Calculated properties

Ag₄Au₅In₂(010) surface [Pbam, no. 55] (9.3 Å thick layer) was studied in SevenNet-l3i5 (machine-learned potential), where its surface formation energy equals 0.53 J m⁻².
Within r²SCAN, the (11-20) surface of SrCu2Se2 [P-3m1] (10.3 Å film) is found to have a surface formation energy of 0.44 J m⁻².
Within r²SCAN, Al₂Ga₂PSb₃(010) surface [Cm, no. 8] (10.5 Å thick layer) is found to have a surface formation energy of 0.61 J m⁻².
Within HSE, the (010) surface of Hf2Se3 [P21/m] (5.5 Å film) (remark: doubtful: it includes the strain energy of another functional's geometry) is found to have a surface formation energy of 0.76 J m⁻².
Within HSE, the (110) surface of TiRu5Al4 [P4/mmm] (8.5 Å film) (remark: doubtful: it includes the strain energy of another functional's geometry) is found to have a surface formation energy of 2.58 J m⁻².
Within r²SCAN, hR24-B₃W(101̄0) surface (6.0 Å thick layer) is found to have a surface formation energy of 3.68 J m⁻².
Within GGA-PBEsol, GePtSn(110) surface [F4̄3m, no. 216] (11.0 Å thick layer) is found to have a surface formation energy of 0.79 J m⁻².
CrFe₅Ni₆(100) surface [C2/m, no. 12] (6.1 Å thick layer) was studied in PET-OMat-S (machine-learned potential), where its surface formation energy equals 2.16 J m⁻².